the magnesium copper phosphide MgCuP (space group Pnma) was studied in r²SCAN, where its bulk over shear modulus equals 1.83, its longitudinal sound speed equals 6.25 km/s, its transverse sound speed equals 3.51 km/s, its mean sound speed equals 3.91 km/s, its Debye temperature equals 475 K and its minimum lattice thermal conductivity equals 1.2 W/(m K).

Within r²SCAN, AcRh(AsO4)2 (space group C2/m) is found to have an electron mass (along b) of 0.87 m_e and an electron mass (at 4° from [10−1]) of 2.9 m_e.